Q: What does PBE+D3(BJ) give for a nanosheet of BiSbSe<sub>2</sub>Te (two monolayers stacked with a 180° twist, selenium above selenium)?
A: The ionization potential (IP) is 5.42 eV.

Q: What does PET-OMat-S (machine-learned potential) give for ordered Ga<sub>0.5</sub>Al<sub>0.5</sub>As<sub>0.5</sub>P<sub>0.5</sub> in Pm, no. 6 (periodic 3/3 multilayer)?
A: The volume per atom is 22.2 Å^3/atom.

Task: estimate the revPBE+D3(BJ) result for a nanosheet of SnSeTe (parallel-stacked bilayer, Te on top of Sn) (remark: doubtful).
Answer: work function 5.26 eV

Task: estimate the PBE+D3(BJ) result for ordered Rb<sub>0.25</sub>Na<sub>0.25</sub>Li<sub>0.5</sub>Se in P-6m2, no. 187 (periodic 1/1 multilayer).
Answer: orientationally averaged effective hole mass (harmonic average) 0.824 m_e

Task: estimate the SevenNet-0 (machine-learned potential) result for Fe2CuPtNi4 in P2/m (1 + 1 superlattice).
Answer: isotropic shear modulus μ (Hill approximation) 70.80 GPa, E<sub>Hill</sub> 190.3 GPa, VRH Poisson's ratio 0.344, v<sub>L</sub> (polycrystal) 5.297 km s⁻¹, S-wave velocity of the polycrystalline material 2.582 km s⁻¹ and elastic Debye temperature θ<sub>D</sub> 379.1 K

Task: estimate the HSE06@PBE result for Cs2Cd2Br3Cl3 in R-3m (2 + 2 superlattice).
Answer: calculated E<sub>g</sub> 2.07 eV

Q: What does HSE06@PBE give for a nanosheet of tungsten disulfide (WS<sub>2</sub>) (parallel-stacked bilayer, S on top of W)?
A: The calculated E<sub>g</sub> is 1.90 eV.

Q: What does GGA-PBEsol give for Ni<sub>2</sub>SnBi intermetallic in P-3m1, no. 164 (periodic 2/2 multilayer)?
A: The elastic Debye temperature θ<sub>D</sub> is 277.0 K.

Q: What does MEAM (force field) give for MnFe<sub>2</sub>Co intermetallic in P-6m2, no. 187?
A: The volume per atom is 11.7 Å^3/atom.

Q: What does PBE+D3(BJ) give for a nanosheet of Bi<sub>2</sub>SeTe<sub>2</sub> (parallel-stacked bilayer, Te on top of Se) (remark: doubtful)?
A: The ionization potential (IP) is 5.66 eV.

Task: estimate the PW91 result for TiNbRu<sub>4</sub>Al<sub>2</sub> intermetallic in P4/mmm, no. 123 (periodic 1/1 multilayer) (remark: doubtful: the average over energy may be far from the value at the Fermi level itself, and can even change the other way).
Answer: electronic density of states near the Fermi level (within about 0.4 eV) 0.388 states/eV per atom

Q: What does GGA-PBE give for ordered Ta<sub>0.5</sub>Nb<sub>0.5</sub>N in Pmm2, no. 25 (periodic 2/2 multilayer)?
A: The m<sub>e</sub>* is 0.48 m_e.